{"formula": "wurtzite cadmium selenide", "case": "Mn-for-Cd substitution, with the pure elements as reservoirs", "xc": "r²SCAN+rVV10 with HSE06 band edges", "remark": "not checked against measurements", "formation energy with Fermi level in mid gap [eV]": -0.42, "most stable charge with Fermi level in mid gap [e]": 0.00}
{"formula": "oxygen vacancy with incorporated hydrogen near the interface between amorphous ZrO₂ and the amorphous Al₂O₃ beneath it", "case": "0.1 Å into the amorphous Al2O3 from interface 1", "xc": "TASK", "remark": "one site in one model; the same calculation in HSE06 missed its lab check", "transition level above valence band of amorphous ZrO2 (+1/0) [eV]": 4.19}
{"formula": "N-terminated TiN(111) / Hf₀.₅Zr₀.₅O₂ (001) (monoclinic, space group P21/c) / N-terminated TiN(111) capacitor with shorted electrodes", "case": "8 cation planes thick, ordered alloy, clamped to the polar phase's lattice, twofold axis a along the polar phase's long axis, rock-salt TiN strained to fit the film, abrupt single-domain model", "xc": "PBEsol with a finer k-mesh on r²SCAN+rVV10 geometries", "remark": "not checked against measurements; an electrode reconstructed; an electrode reconstructed in the reference capacitor", "energy relative to the same capacitor with a polar film [meV per formula unit]": -20}
{"formula": "rhombohedral yttrium oxyfluoride", "case": "Se-for-O substitution", "xc": "HSE", "remark": "a further charge may be stable; a charge may not be stable; the carriers may be the host's own", "lowest stable charge [e]": -4}
{"formula": "a-In-Zn-O (cation ratio In:Zn = 2:1)", "case": "O atom (bonded to 4 In; 3.79 Å from the defect) at interstitial H (charge +1; as a hydroxyl; nearest metals In at 2.6 Å, In at 2.6 Å, In at 2.6 Å, In at 2.7 Å and Zn at 2.8 Å)", "xc": "r²SCAN", "remark": "not checked against measurements; a learned potential made the glass; includes a lasting rearrangement of the glass; without the cell's charged background, about 0.2 eV higher per unit of positive charge; with the core hole its sign may differ", "initial-state O 1s binding-energy shift (relative to its element's mean in the defect-free film) [eV]": 0.16, "initial-state O 1s binding-energy shift (relative to the same atom without the defect) [eV]": 0.02}
{"formula": "amorphous mixed oxide of indium, gallium and zinc in the atomic proportions 5:1:3", "case": "H atom (neighbours In at 1.96 Å (which has 5 O), In at 1.96 Å (5 O); nearest O at 2.57 and 2.61 Å) at interstitial H (charge -1; as H on metal; nearest metals In at 2.0 Å, In at 2.0 Å, Zn at 2.6 Å, Zn at 3.0 Å and Ga at 3.2 Å)", "xc": "LAK on r²SCAN geometries", "remark": "such values missed their lab check, which had only other elements; a learned potential made the glass; usually not the lowest form at this charge", "quadrupole coupling C_Q of ²H [MHz]": 0.051, "field-gradient asymmetry η": 0.25}
{"formula": "HfO2", "sg": "Pca21", "case": "C on O's site next to a vacancy of O, charge +3, spin 1/2, on the O site with 3 Hf at a mean 2.10 Å and the O site with 4 Hf at a mean 2.18 Å, about C1 symmetry, nucleus: Hf with 6 O at 2.02 to 2.18 Å, 2.99 Å from the atom with the most spin", "xc": "DD-PBE0 on HSE06 geometries", "remark": "the electron may be partly the host's own", "net spin on the atom (in its Voronoi cell) [electrons]": 0.031}
{"formula": "cubic Sc2O3", "sg": "Ia-3", "case": "N on O's site next to a vacancy of Sc, charge -3, C1 symmetry, local vibrational mode: the only one found about its light atoms, mainly a stretch of Sc-N", "xc": "r²SCAN", "remark": "its lab check passed, but had no case like this; the defect has a further local mode, which wasn't calculated; may lie within the host's longitudinal optical band", "harmonic wavenumber [cm-1]": 723, "harmonic wavenumber (¹⁵N in place of ¹⁴N at the defect's N) [cm-1]": 718}
{"formula": "adsorbed H₂ reacting with adsorbed Cl to give adsorbed HCl plus adsorbed H on the Al/Co-terminated (110) surface of CoAl precovered with 7.7 Cl per nm²", "case": "0.91 nm² cell", "xc": "harmonic transition-state theory on r²SCAN+rVV10//rev-vdW-DF2", "remark": "the same calculation in rev-vdW-DF2 missed its lab check on clean surfaces' barriers; it may split as it lands; the energy of spin polarization is rev-vdW-DF2's; DFT didn't follow the whole path; the slab's lower magnetic state isn't used", "log10 of the forward rate constant in s⁻¹ (200 °C, per site at unit coverages)": 2.4, "log10 of the forward rate constant in s⁻¹ (300 °C, per site at unit coverages)": 3.7, "log10 of the forward rate constant in s⁻¹ (400 °C, per site at unit coverages)": 4.6}
{"formula": "gaseous SiH3(iPr)", "case": "name: isopropylsilane", "xc": "binary-encounter-Bethe (BEB) theory on G0W0 levels//ωB97X-D3(BJ)", "remark": "not checked against measurements", "electron energy at the peak of the ionization cross section [eV]": 68}
{"formula": "(101)-oriented alpha-cristobalite SiO₂ with 4.9 Q3 Si-OH surface sites per nm²", "case": "band of the antisymmetric Si-C stretch of CH3 bonded to Si (mixed with the rock of CH3 bonded to Si; one mode per cell) at the reacting site before the step O-SiMe3* + MgCp2 → O-Mg(C5H5)* + Si(C5H5)Me3 (earlier: SiMe3(NMe2) binds at O-H and loses NMe2 as HNMe2), 1.6 nm² cell", "xc": "r²SCAN+rVV10", "remark": "not checked against measurements; less sure, as it couples to atoms that were held", "infrared intensity (per cell, field normal to the surface) [km/mol]": 0.1}
{"formula": "IGZO (InGaZnO₄)", "sg": "P2/m", "case": "W-for-Ga substitution, Ga and Zn ordered in rows, charge +2, spin 1/2, about Cs symmetry, nucleus: Ga with 4 O at 1.87 to 1.92 Å, 3.26 Å from the atom with the most spin", "xc": "HSE", "remark": "sensitive to the k-mesh", "quadrupole coupling eQVzz/h of ⁶⁹Ga [MHz]": -11.3, "field-gradient asymmetry η": 0.81, "net spin on the atom (in its Voronoi cell) [electrons]": 0.015, "net s spin on the atom (in its PAW sphere) [electrons]": 0.009, "net p spin on the atom (in its PAW sphere) [electrons]": 0.006, "net d spin on the atom (in its PAW sphere) [electrons]": 0.001}
{"formula": "NH₃-assisted Si(NH₂)(OH)₂-NHSiH₃ + H2O reaction (aqueous Si–N cleavage, silicon nitride cluster model)", "case": "3 further explicit waters, etchant at 1 mol/L, associative path", "xc": "ωB97M-V/SMD//B3LYP-D4", "remark": "this method missed its lab check; the change with temperature is unreliable; ωB97M-V's Si-N barriers are far below those from measured etch rates", "Gibbs energy barrier at 80 °C (largest rise from the reactants or any minimum reached first) [kJ/mol]": 59.9, "log10 of the Eyring rate per bond in s⁻¹ (80 °C, 1 mol/L of etchant)": 4.0}
{"formula": "ordered Hf₀.₅Zr₀.₅O₂", "sg": "P1̄", "case": "Ba-for-Hf substitution, an ordered alloy", "xc": "r²SCAN with HSE06 band edges", "remark": "a further charge may be stable", "highest stable charge [e]": 0.00, "lowest stable charge [e]": -2}
{"formula": "4H-silicon carbide", "sg": "P6₃mc", "case": "Ir-for-C substitution, 4H polytype, quasi-cubic (k) C site, charge -1, Ir relaxed off the site, no free-carrier scattering, 1e20 defects/cm³, averaged over directions", "xc": "HSE06 (partly with r²SCAN force constants) + T-matrix and Boltzmann transport", "remark": "the same calculation in r2SCAN missed its lab check on dopants that give free carriers; the defect's scattering is probably a little low; from a small supercell, whose images affect the defect strongly", "lattice thermal conductivity at 300 K (free paths limited by boundaries to 20 nm) [W/(m K)]": 23.5, "lattice thermal conductivity at 300 K (free paths limited by boundaries to 100 nm) [W/(m K)]": 45.3, "lattice thermal conductivity at 300 K (free paths limited by boundaries to 1000 nm) [W/(m K)]": 65.2}
{"formula": "ordered GeSe₀.₂₅S₀.₇₅", "sg": "P1̄", "case": "interstitial Al atom, an ordered alloy", "xc": "r²SCAN+rVV10 with HSE06 band edges", "remark": "a lower state may be missing; a charge may not be stable", "zero phonon line (electron capture at charge +2) [eV]": 1.13}
{"formula": "Ir(hfac)(CO)2 adsorbed on Ir(211) precovered with 7.7 O per nm²", "case": "1.82 nm² cell, hfac: hexafluoroacetylacetonate", "xc": "rev-vdW-DF2", "remark": "this method missed its lab check on clean surfaces; an adsorbed state may be short-lived; it binds differently on the clean surface", "change in adsorption energy from the clean surface (positive if weaker) [eV]": 2.81}
{"formula": "Pt adatom on Zr(0001)", "xc": "RPBE", "remark": "the same calculation in r2SCAN+rVV10 missed its lab check on metal adatoms; the program warned about an electronic state; the slab's magnetism may be an artefact", "adsorption energy from the free atom (negative if bound) [eV]": -6.692}
{"formula": "TS3 (aq.) of Si-O bond hydrolysis in cluster SiF₃-OSiH₃ modelling SiO₂ by neutral water", "case": "1 further explicit water, in pure water, associative path; at this point: Si-O breaks", "xc": "ωB97M-V/SMD//B3LYP-D4", "Si-O Wiberg bond order (bond to the leaving group)": 0.14, "intrinsic atomic orbital charge on the central Si [e]": 2.10, "intrinsic atomic orbital charge on the leaving O [e]": -0.89}
{"formula": "orthorhombic (Pca2_1) ZrO₂(001) ferroelectric capacitor with Cr(110) electrodes at zero bias", "case": "8 cation planes thick, bcc Cr strained to fit the film, abrupt single-domain model, polarization counted from cubic fluorite, planes counted from the interface that the polarization points away from", "xc": "r²SCAN+rVV10", "remark": "not checked against measurements", "mean cation Bader charge in cation plane 7 [e]": 2.67, "mean cation Bader charge in cation plane 8 [e]": 2.24}
{"formula": "clean InAs (110)", "case": "reaction Sn (adatom) + In (top layer) → Sn (top layer) + In (adatom) (incorporation of an adatom), 1.57 nm² cell", "xc": "HSE06-D3(BJ)//r²SCAN+rVV10", "remark": "not checked against measurements", "incorporation energy (negative if favourable) [eV]": -0.50}
{"formula": "CoCp2 adsorbed on Si(100)-(2×1), with one F on each dimer atom", "case": "coverage 0.85 per nm², intact", "xc": "r²SCAN+rVV10", "remark": "the gap nearly closes, so it's sensitive to the cell and method", "net Bader charge on the adsorbate [e]": 0.61, "vacuum level shift on adsorption [eV]": -2.41, "magnitude of the adsorbate's Hirshfeld spin moment [μB]": 0.37}
{"formula": "slab of Ge(111) whose top-layer atoms are each capped with one H", "case": "etch step (*Ge)GeBr3 + HF(g) + H2O(g) → *GeH + GeBr3F(g) + H2O(g) (HF breaking the last Ge-Ge back bond, with H2O as the proton's relay), 1.25 nm² cell", "xc": "transition-state theory on r²SCAN+rVV10", "remark": "this method missed its lab check on barriers; a lower path may exist", "log10 of the rate constant of crossing the barrier in s⁻¹ (from the adsorbed state, 25 °C)": -28.8, "log10 of the rate constant of crossing the barrier in s⁻¹ (from the adsorbed state, 250 °C)": -11.6, "log10 of the rate constant of crossing the barrier in s⁻¹ (from the adsorbed state, 600 °C)": -2.4}
{"formula": "otherwise clean GaN(10-10)", "case": "reaction GeH4(g) + NH2* → NH(GeH3)* + H2(g) (exchange with a surface group; the two bonds swap partners) at a surface Ga atom, a neighbouring N bears H, 1.32 nm² cell", "xc": "HSE06-D3(BJ)//r²SCAN+rVV10", "remark": "not checked against measurements", "activation barrier (from an intermediate) [eV]": 1.02, "transition-state energy (relative to the separated reactants) [eV]": -0.14, "reverse barrier (from an intermediate) [eV]": 0.88}